Simulation summary

We ran MACE-MPA-0 (machine-learned potential) on Cu2Pd3O8 (copper palladium oxide) (Imm2, #44) (remark: doubtful: the cell and its end members may not have kept one structure) and found that its mixing enthalpy with respect to F-43m Cu5O8 and F-43m Pd5O8 is -6.983 meV atom⁻¹.